DFT results

At the PET-OMAD-S (machine-learned potential) level, AlBN2 (P3m1, No. 156) (remark: doubtful: it includes the strain energy of another functional's geometry) shows a formation energy of -0.69 eV per atom.
At the PBE level, Mg2ScGa3O8 (Cm, No. 8) ((001) biaxial strain, ε = +1.5%) shows a largest Ga–ligand distance in the first coordination shell of 2.149 Å and an out-of-plane strain normal to (001) of -1.591 %.
According to PBE, In4AlN2Sb3 (R3m, No. 160) has a formation energy of 0.27 eV per atom.
At the PBEsol level, MoNiSi (F-43m, No. 216) shows a bulk modulus K of 199 GPa.